Computed values

formula; symmetry; case; experiment; theory; theoretical energy gap [eV]
In2AlAs3; P3m1; -3% uniaxial strain along [1-100], other dimensions held; -; HSE03; 0.91
orthorhombic SnGeTe₄; Cmmm; -; -; PBE+D3(BJ); 0.00
hexagonal La₂O₃; -; +1% uniaxial strain along [0001]; unstrained La2O3 (P-3m1): band gap = 6.0 eV (approximate); GW (G0W0@PBEsol); 5.50
cubic In₃AlN₄; P4̄3m; on the lattice of Ga3AlN4; -; HSE06; 2.53
tetragonal HfZrTiGeO₈; I4̄; -; -; PBE; 3.18
sinoite (Si₂N₂O); -; -2% biaxial strain in the (010) plane; -; PBEsol+D3; 5.47
hexagonal WSbI; P6̄m2; on the lattice of WAsI; -; r2SCAN; 0.00
trigonal Mg₂ZnO₃; P3̄m1; -; -; PBE; 2.93